Computed values

r2SCAN gives Sc₂Ag₄In₃ (P3̄m1) a width of the hyperbolic region of 0.00 eV and an average interband ε₂ between 800 and 2500 nm of 43.

r2SCAN predicts that Mg5Rh4Ir (P4/mmm) has a width of the hyperbolic region of 0.00 eV and an average interband ε₂ between 800 and 2500 nm of 14.

r2SCAN predicts that Ag8Zn3In2 (P2/m) has a width of the hyperbolic region of 0.00 eV and an average interband ε₂ between 800 and 2500 nm of 58.

r2SCAN predicts that CaMg₅ (P6/mmm) has a width of the hyperbolic region of 0.00 eV and an average interband ε₂ between 800 and 2500 nm of 37.

r2SCAN gives IrPd5 (P-6m2) a width of the hyperbolic region of 0.00 eV and an average interband ε₂ between 800 and 2500 nm of 57.

r2SCAN gives Mg2Ga2Al3 (Cmmm) a width of the hyperbolic region of 0.00 eV and an average interband ε₂ between 800 and 2500 nm of 76.

r2SCAN+rVV10 predicts that InZrS₂ (R3̄m) has a width of the hyperbolic region of 0.81 eV and an average interband ε₂ between 800 and 2500 nm of 14.

r2SCAN predicts that Sc4Ni2Ir (R-3m) has a width of the hyperbolic region of 0.00 eV and an average interband ε₂ between 800 and 2500 nm of 38.

r2SCAN gives Zr₃Pd₂CuAl₃ (P6̄2m) a width of the hyperbolic region of 0.00 eV and an average interband ε₂ between 800 and 2500 nm of 39.

r2SCAN predicts that ScMgPd (Cmcm) has a width of the hyperbolic region of 0.00 eV and an average interband ε₂ between 800 and 2500 nm of 32.

r2SCAN predicts that Zr₅GeSb₃ (P6₃/mcm) has a width of the hyperbolic region of 0.00 eV and an average interband ε₂ between 800 and 2500 nm of 43.

r2SCAN gives SrAu₃Ge (P4/nmm) a width of the hyperbolic region of 0.00 eV and an average interband ε₂ between 800 and 2500 nm of 24.

r2SCAN gives PdTe (Imm2) a width of the hyperbolic region of 0.00 eV and an average interband ε₂ between 800 and 2500 nm of 51.

r2SCAN gives YCuAu₄Ga₂ (R3̄m) a width of the hyperbolic region of 0.00 eV and an average interband ε₂ between 800 and 2500 nm of 46.

r2SCAN predicts that Ta₂W₃Mo₂ (R3̄m) has a width of the hyperbolic region of 0.00 eV and an average interband ε₂ between 800 and 2500 nm of 40.

r2SCAN predicts that Y6MgAg5 (Immm) has a width of the hyperbolic region of 0.00 eV and an average interband ε₂ between 800 and 2500 nm of 31.

r2SCAN gives Y₃Au₄Zn₇ (C2/m) a width of the hyperbolic region of 0.00 eV and an average interband ε₂ between 800 and 2500 nm of 49.

r2SCAN gives SrCa₃Ga₂ (Pmc2₁) a width of the hyperbolic region of 0.00 eV and an average interband ε₂ between 800 and 2500 nm of 23.

r2SCAN gives AgTa₄S₈ (P6₃/mmc) a width of the hyperbolic region of 0.00 eV and an average interband ε₂ between 800 and 2500 nm of 7.0.

r2SCAN predicts that Sc₃IrZn₂ (Cmmm) has a width of the hyperbolic region of 0.00 eV and an average interband ε₂ between 800 and 2500 nm of 27.

r2SCAN predicts that Sr₂Ag₃Ga (Pmm2) has a width of the hyperbolic region of 0.00 eV and an average interband ε₂ between 800 and 2500 nm of 32.

r2SCAN predicts that Y₆Au₂Se₃S (C2/m) has a width of the hyperbolic region of 0.00 eV and an average interband ε₂ between 800 and 2500 nm of 22.

r2SCAN gives Ca2Rh2Zn15 (R-3m) a width of the hyperbolic region of 0.00 eV and an average interband ε₂ between 800 and 2500 nm of 66.

r2SCAN gives MgPd2Al2 (P4/mbm) a width of the hyperbolic region of 0.00 eV and an average interband ε₂ between 800 and 2500 nm of 24.

r2SCAN gives La₃Ag₄In₂ (C2/m) a width of the hyperbolic region of 0.00 eV and an average interband ε₂ between 800 and 2500 nm of 39.

r2SCAN predicts that CeZn₂ (Imma) has a width of the hyperbolic region of 0.00 eV and an average interband ε₂ between 800 and 2500 nm of 41.

r2SCAN gives La₈AgGa₂ (C2/m) a width of the hyperbolic region of 0.00 eV and an average interband ε₂ between 800 and 2500 nm of 53.

r2SCAN gives Sc₂TeSe (P6̄m2) a width of the hyperbolic region of 0.00 eV and an average interband ε₂ between 800 and 2500 nm of 20.

r2SCAN gives VMo₅ (Cmmm) a width of the hyperbolic region of 0.00 eV and an average interband ε₂ between 800 and 2500 nm of 31.

r2SCAN predicts that Y₄MgRuCu₂ (R3̄m) has a width of the hyperbolic region of 0.00 eV and an average interband ε₂ between 800 and 2500 nm of 28.

r2SCAN gives Ca6Zn5Ge (Cmmm) a width of the hyperbolic region of 0.00 eV and an average interband ε₂ between 800 and 2500 nm of 28.

r2SCAN gives Sr₂Pd₄Zn₃In (P4̄m2) a width of the hyperbolic region of 0.00 eV and an average interband ε₂ between 800 and 2500 nm of 42.